compound, space group, system, theory, remark, pair binding energy (negative = bound) [eV]
In₄O₉PZn₄, Cm, close pair, PBEsol+U, doubtful: it includes the strain energy of another functional's geometry, -0.960
Zr6PS9Te2, -, "sheet, middle pair", hybrid DFT (HSE06), doubtful: it includes the strain energy of another functional's geometry, -1.088
B₄Mg₁₁N₁₂Sc, Cmmm, middle pair, optPBE-vdW, doubtful: it includes the strain energy of another functional's geometry, 0.304
Ag₂Al₉FeTi₄, Cmmm, middle pair, rMS-RPBEl, doubtful: it includes the strain energy of another functional's geometry, 0.136